Pa4NdO10 [R-3m]
functional: r2SCAN
E_f: -3.90 eV/atom

Ga5OsRu2Co4 [P4/mmm]
functional: r2SCAN
E_f: -0.15 eV/atom